Simulation summary

1. hexagonal Tm5Pt3 [P6_3/mcm, hexagonal]: DFT-r2SCAN EFG tensor eigenvalue V_zz for Pt 7.23 ×10²¹ V/m², asymmetry parameter of the electric field gradient at Pt 0.76
2. monoclinic Ti8Mo2Os [C2/m, monoclinic], 189Os Mössbauer spectrum: DFT-r2SCAN Os quadrupole interaction eQV_zz 5.90 mm/s, EFG tensor eigenvalue V_zz for Os 8.28 ×10²¹ V/m², asymmetry parameter of the electric field gradient at Os 0.59
3. cubic PdPt7 [Fm-3m, cubic]: DFT-r2SCAN universal anisotropy index A^U 0.22
4. AgCrSnSe4 [Imma]: r2SCAN with spin–orbit coupling μ_orb of Cr (spins ∥ c) -0.003 μB, orbital moment of Cr for a-axis magnetisation -0.013 μB
5. orthorhombic MnFe2 [Immm, orthorhombic]: r2SCAN with spin–orbit coupling orbital moment of Mn for a-axis magnetisation 0.010 μB, orbital moment of Fe for a-axis magnetisation 0.049 μB, μ_orb of Mn (spins ∥ c) 0.007 μB, μ_orb of Fe (spins ∥ c) 0.049 μB
6. α-quartz GeO2 [P3_121, trigonal], oxygen divacancy (V(O)–V(O)): DFT-HSE06 (remark: v_O–v_O(+4) may not be converged; v_O–v_O(+2) may not be converged) ε(4+/2+) − E_v 2.28 eV, E_c − ε(4+/2+) 3.28 eV
7. tetragonal AuInSn [P4_2/mmc, tetragonal]: DFT-r2SCAN EFG tensor eigenvalue V_zz for Au 1.34 ×10²¹ V/m², asymmetry parameter of the electric field gradient at Au 0.01, magnitude of C_Q(Au) 17.8 MHz, highest NQR transition frequency for Au 8.89 MHz
8. monolayer PbI2 on RuAl(110): r2SCAN+rVV10 with HSE06 band edges (remark: the sheet didn't stay whole; this method failed a lab check: a barrier's change between two contacts, against spectra) n-type SBH 0.38 eV
9. zinc-blende GaAs [F-43m], As on Ga's site: DFT-HSE06 ε(2+/+) − E_v 0.44 eV, E_c − ε(2+/+) 0.91 eV, ε(+/0) − E_v 0.81 eV, E_c − ε(+/0) 0.54 eV
10. tetragonal FeAuI4 [I-4, tetragonal]: r2SCAN+U+rVV10 EFG tensor eigenvalue V_zz for Au -0.126 ×10²¹ V/m², asymmetry parameter of the electric field gradient at Au 0.00, magnitude of C_Q(Au) 1.67 MHz, highest NQR transition frequency for Au 0.835 MHz
11. tetragonal Mn3CoPt12 [P4/mmm, tetragonal]: r2SCAN with spin–orbit coupling μ_orb of Co (spins ∥ c) 0.063 μB, orbital moment of Co for a-axis magnetisation 0.072 μB
12. orthorhombic La3AsS6 [Cmc2_1, orthorhombic]: r2SCAN with spin–orbit coupling undoped conductivity σ along lattice vector a divided by scattering time τ at 900 K 1.4e-05 ×10¹⁸ per Ω m s, σ_bb/τ at zero doping and T = 900 K 9.9e-06 ×10¹⁸ per Ω m s, intrinsic c-axis conductivity normalised by the relaxation time τ at 900 K 2.5e-05 ×10¹⁸ per Ω m s
13. BaNi2Ir [R3m]: DFT-r2SCAN magnitude of C_Q(Ir) 399 MHz, highest NQR transition frequency for Ir 199 MHz
14. monoclinic Ba5ReN5 [C2/m, monoclinic]: r2SCAN+rVV10 magnetic moment per atom 0.00 μB/atom
15. Mg4ZrN4 [P-1], Co on Zr's site, in the growth that favours it most: r2SCAN with HSE06 band edges energy of formation for net charge +3 with the electron chemical potential at the VBM 0.35 eV, energy of formation for net charge +2 with the electron chemical potential at the VBM 0.38 eV, energy of formation for net charge +1 with the electron chemical potential at the VBM 0.86 eV
16. orthorhombic Y3Au2Zn2Si4 [Immm, orthorhombic], 197Au Mössbauer spectrum: DFT-r2SCAN quadrupole splitting (QS) at the Au site -1.05 mm/s, EFG tensor eigenvalue V_zz for Au -9.71 ×10²¹ V/m², asymmetry parameter of the electric field gradient at Au 0.37
17. orthorhombic Ca3Al2Ge2 [Immm, orthorhombic], free carriers (electrons): HSE06 with spin–orbit coupling thermoelectric power at room temperature and a carrier density of 1e+18 cm⁻³ -1 μV K⁻¹, thermoelectric power at room temperature and a carrier density of 1e+19 cm⁻³ -1 μV K⁻¹, thermoelectric power at room temperature and a carrier density of 1e+21 cm⁻³ 1 μV K⁻¹
18. tetragonal Sc4Ag3 [I4/mmm, tetragonal]: DFT-r2SCAN number of electrons outside the atoms per formula unit 0.36
19. Tl2HfSe3 [P21/m], interstitial Hf: DFT-HSE06 (remark: further charges may be stable) ε(4+/3+) − E_v 0.17 eV, E_c − ε(4+/3+) 0.85 eV, ε(3+/2+) − E_v 0.42 eV, E_c − ε(3+/2+) 0.61 eV
20. orthorhombic Y5IrAu2 [Pbam, orthorhombic]: DFT-r2SCAN magnitude of C_Q(Au) 356 MHz, highest NQR transition frequency for Au 184 MHz
21. tetragonal K2UO4 [I4/mmm, tetragonal], Sm on the U site (Sm(U)), in the growth regime where the defect forms most readily: r2SCAN with HSE06 band edges energy of formation for net charge -1 with the electron chemical potential at the VBM 4.62 eV, energy of formation for net charge -2 with the electron chemical potential at the VBM 6.27 eV, energy of formation for net charge -3 with the electron chemical potential at the VBM 9.40 eV
22. monoclinic Sc8CoAu2 [C2/m, monoclinic], 197Au Mössbauer spectrum: DFT-r2SCAN quadrupole splitting (QS) at the Au site -2.25 mm/s, EFG tensor eigenvalue V_zz for Au -20.3 ×10²¹ V/m², asymmetry parameter of the electric field gradient at Au 0.50
23. a-As7Te28Se65 (at.%): DFT-r2SCAN low-frequency dielectric constant 12.777
24. Cu(O2)F2 [C2/m]: r2SCAN+rVV10 magnetic moment per atom 0.20 μB/atom
25. orthorhombic Li5MnI8 [Cmmm, orthorhombic]: DFT-r2SCAN Curie temperature 27 K, T_ord (mean field) 36 K, Weiss temperature θ_W 36 K, magnon bandwidth 8.3 meV
26. rhombohedral GeTe(11-20)/hexagonal SrIn2P2(0001) junction: r2SCAN+rVV10 with HSE06 band edges (remark: this method missed its lab check) valence band lineup (GeTe measured from SrIn2P2) 0.12 eV, conduction band lineup (GeTe measured from SrIn2P2) -0.28 eV
27. hexagonal LaPtCu [P-6m2, hexagonal]: DFT-r2SCAN EFG tensor eigenvalue V_zz for Pt 22.7 ×10²¹ V/m², asymmetry parameter of the electric field gradient at Pt 0.00
28. tetragonal MnO2 [I4/m, tetragonal]: r2SCAN with spin–orbit coupling magnetic anisotropy constant K -0.057 MJ/m³, MCA energy -0.012 meV per magnetic atom
29. trigonal BaSr2O3 [P-3m1, trigonal], Gd on the Sr site (Gd(Sr)), in the growth regime where the defect forms most readily: r2SCAN with HSE06 band edges (remark: further charges may be stable) formation energy for E_F in the middle of the band gap -1.58 eV
30. V2MnGa2 [C2/m]: r2SCAN with spin–orbit coupling orbital moment of V with magnetisation in the [1 0 0.56] direction -0.023 μB, orbital moment of Mn with magnetisation in the [1 0 0.56] direction 0.012 μB, orbital moment of V with magnetisation in the [0.28 0 1] direction -0.018 μB, orbital moment of Mn with magnetisation in the [0.28 0 1] direction 0.010 μB
31. hexagonal Ba3Sr3Sb2N2 [P6_3/mmc, hexagonal], K on the Ba site (K(Ba)), in the growth regime where the defect forms most readily: r2SCAN+rVV10 with HSE06 band edges energy of formation for net charge 0 with the electron chemical potential at the VBM 1.23 eV, energy of formation for net charge -1 with the electron chemical potential at the VBM 1.24 eV
32. trigonal Sr3FeSn2O9 [P-3m1, trigonal]: DFT-r2SCAN spin wave stiffness D 189 meV Å², micromagnetic exchange stiffness 1.6 pJ/m